DFT results

Mo4Cr3(100) (I4/mmm, no. 139), 6.0 Å slab by HSE06 → workfunction 3.75 eV
Hf4S5Se3 (P3m1), Sc substituting for Hf (site 2 of 4), 1 in 12 by r2SCAN+rVV10 → energy of substitution 0.44 eV
Sc5HfAg4 (P4/mmm, no. 123) by r2SCAN → electronic density of states near the Fermi level (within about 0.4 eV) 0.953 states/eV per atom
chalcopyrite CdGeP2 (I-42d), V substituting for Ge, 1 in 8 by r2SCAN → calculated largest spacing between adjacent energy levels near the Fermi level 0.287 eV, calculated energy gap between occupied and unoccupied states 0.287 eV; vs experimental value: undoped CdGeP2 (I-42d): band gap = 1.8 eV (0 K)